Computed values

## CH$_3$/Si(111) at 1 ML coverage (one CH$_3$ on every topmost Si), etch step (*Si)3Si(CH3) + HF(g) → (*Si)3SiF + CH4(g) (HF replacing CH3), in-plane cell area of 1.15 nm²
HSE06-D3(BJ)//r2SCAN+rVV10 results
remark: r2SCAN+rVV10 missed its lab check on barriers
activation energy from the adsorbed state: 2.15 eV
barrier height relative to the separated reactants: 2.01 eV
reverse activation energy relative to the adsorbed products: 3.39 eV

## H-covered Si$_{0.5}$Ge$_{0.5}$(001)-2×1, coherently strained to Si (−2.0% in-plane strain), reaction GeH4(g) + H* → GeH3* + H2(g) (exchange with a surface group; the molecule's Ge atom gives one of its own H atoms to the leaving group, and takes the surface's) at a surface Si atom, surface supercell of 2.36 nm²
ωB97M-V//r2SCAN+rVV10 with a CCSD(T) cluster correction results
remark: not checked against measurements; a lower path may exist; one random arrangement of the alloy
activation energy from the adsorbed state: 2.23 eV
transition state energy with respect to the isolated reactants: 1.96 eV
reverse activation energy from the adsorbed products: 2.31 eV
overall energy barrier including desorption (largest rise from any state to a later one): 2.23 eV

## hydroxyl-covered α-Al$_2$O$_3$(0001) surface bearing 15.3 bridging OH groups nm⁻², reaction O-H* + (O)2AlCl* → (O)3Al* + HCl (later ligand exchange; following O-H* + AlCl3 → O-AlCl2* + HCl and then O-H* + O-AlCl2* → (O)2AlCl* + HCl; the grafted Al is bonded to two O and one OH of the surface), surface supercell of 1.37 nm²
r2SCAN+rVV10 results
remark: this method missed its lab check on barriers; the products lie above the transition state; the saddle covers only part of the step
energy barrier: 1.49 eV
overall energy barrier including desorption (largest rise from any state to a later one): 2.16 eV

## silanol-terminated alpha-cristobalite SiO$_2$ (101) surface, 4.9 OH nm⁻², all single silanols, etch step (*NH)3SiF + H2O(g) → (*NH)2SiF(OH) + *NH2 (H2O breaking the Si-N back bond; NH in place of three of the site's O neighbours), cell area 1.63 nm²
HSE06-D3(BJ)//r2SCAN+rVV10 results
remark: r2SCAN+rVV10 missed its lab check on barriers
activation energy from the adsorbed state: 1.57 eV
TS energy relative to separated reactants: 0.87 eV
reverse activation energy: 0.85 eV

## β-Si3N4(0001) with 6.0 NH2 and 6.0 NH per nm², reaction N-SiCl3* + H → N-SiCl2* + HCl (ligand's removal by a hydrogen atom; following N-H* + SiCl4 → N-SiCl3* + HCl; the grafted Si is bonded to one NH of the surface), 1.50 nm² cell
ωB97M-V//r2SCAN+rVV10 with a CCSD(T) cluster correction results
remark: not checked against measurements; a lower path may exist
activation energy from the adsorbed state: 0.85 eV
transition state energy with respect to the isolated reactants: 0.88 eV
reverse activation energy from the adsorbed products: 0.71 eV
overall energy barrier including desorption (largest rise from any state to a later one): 0.88 eV

## amorphous-phase HfF$_4$, ligand transfer F* + Hhfac → hfac* + HF, which hands hfac to a top Hf atom (originally bonded to 6 F), cell area 1.39 nm²
rev-vdW-DF2//r2SCAN+rVV10 results
remark: r2SCAN+rVV10 missed its lab check on barriers; a lower path may exist; one site of one small amorphous model; the saddle may be that of another motion
activation energy from the adsorbed state: 1.47 eV
TS energy relative to separated reactants: 0.35 eV
reverse activation energy from the adsorbed products: 0.02 eV

## H-covered Ge(111), reaction SiH2Cl2(g) + H* → SiH2Cl* + HCl(g) (exchange with a surface group; the two bonds swap partners) at a surface Ge atom, 1.25 nm² cell
rev-vdW-DF2//r2SCAN+rVV10 results
remark: not checked against measurements
activation energy from the adsorbed state: 1.79 eV
transition state energy with respect to the isolated reactants: 1.59 eV
reverse activation energy from the adsorbed products: 1.34 eV
overall energy barrier including desorption (largest rise from any state to a later one): 1.79 eV

## bare TiN(100), reaction Mo(PhEt)2 → C16H19Mo* + H* (by C-H scission, on the surface's metal atoms; Mo(PhEt)2 = bis(ethylbenzene)molybdenum) at a full inhibitor layer of butanethiol (bound by BuSH → C4H9S* + ½ H2; 5.6 per nm²), less one molecule per cell,, 1.78 nm² cell
optB88-vdW//r2SCAN+rVV10 results
remark: not checked against measurements; a structure isn't fully relaxed; from a constrained structure, not a true saddle; its electronic state is in doubt; the reference layer relaxed to a lower form
activation barrier from the adsorbed state: 3.53 eV

## OH-functionalized 4H-SiC(0001) with one group on each top-layer Si atom, reaction O-H* + RuO4 → O-RuO3(OH)*, supercell area of 0.98 nm²
HSE06-D3(BJ)//r2SCAN+rVV10 results
remark: r2SCAN+rVV10 missed its lab check on barriers; a higher saddle may lie on the way; an electron probably moves on adsorption; on the hexagonally stacked one of this polytype's two terraces; the path was followed in a higher electronic state
activation barrier from the adsorbed state: 1.68 eV

## amorphous phase of HfO$_2$, reaction Hf-O + NH3 → Hf-NH2 + H-O of one molecule with one Hf-O bond, at the bond with the lowest TS energy found
r2SCAN on r2SCAN+rVV10 geometries results
remark: barely checked against measurements; a learned potential made the glass; probably about 0.2 eV too low, to judge by coupled cluster on molecules; the search is unsure in glasses with a metal; the attacked bond doesn't fully break; includes the molecule's move from another atom, where it may react more easily
E$_a$ (from the molecule's lowest state next to the bond): 0.72 eV

## bare W(110) slab, reaction Mo(cht)(CO)3 → Mo(cht)(CO)2* + CO* (Mo(cht)(CO)3 = tricarbonyl(cycloheptatriene)molybdenum), supercell area of 1.13 nm²
rev-vdW-DF2//r2SCAN+rVV10 results
remark: r2SCAN+rVV10 missed its lab check on barriers; the adsorbed molecule has a nearly broken bond
activation barrier from the adsorbed state: 0.53 eV